First-principles data

hafnium titanium carbide (HfTiC) (R3m) by DFT-PBEsol => volume per atom 14.4 Å³ per atom
Zr3Hf intermetallic (Pm-3m) by revPBE => E_f 0.05 eV per atom